Computed values

- tetragonal IrCuZn$_6$ in P4/mmm: r²SCAN density 10.04 g/cm³, cohesive energy 2.64 eV/atom, states at Fermi level 0.251 per eV per atom
- cubic K$_2$RuH$_6$ in Fm$\bar{3}$m: r²SCAN+rVV10 density 2.24 g/cm³, energy above competing phases 260 meV/atom, cohesive energy 2.53 eV/atom
- monoclinic Sc$_6$N$_5$F in C2/m: r²SCAN density 4.31 g/cm³, energy above competing phases -7 meV/atom, cohesive energy 6.39 eV/atom, states at Fermi level 0.23 per eV per atom
- cubic La$_3$Au$_3$Sb$_4$ in I$\bar{4}$3d: r²SCAN+rVV10 density 9.45 g/cm³, cohesive energy 4.58 eV/atom
- Er2CdS4 in Fd-3m: r²SCAN density 5.51 g/cm³, energy above competing phases -13 meV/atom; vs experiment: density = 5.47 g/cm³ (spinel, calculated from lattice parameter)
- orthorhombic Y$_4$Sb$_3$Te in Pmmm: r²SCAN+rVV10 density 5.99 g/cm³, energy above competing phases 2 meV/atom, cohesive energy 5.02 eV/atom, states at Fermi level 0.25 per eV per atom
- rhombohedral SrZrN$_2$ in R$\bar{3}$m: r²SCAN density 5.89 g/cm³, energy above competing phases -85 meV/atom, cohesive energy 5.82 eV/atom
- monoclinic Ge$_2$Ru$_2$O$_9$ in Cm: r²SCAN+rVV10 density 4.89 g/cm³, cohesive energy 4.96 eV/atom